the RPA on the volume (on r2SCAN's orbitals) predicts that Sc2HfAu3 in P21/m, #11 has a V_RPA of 19.54 A^3/atom.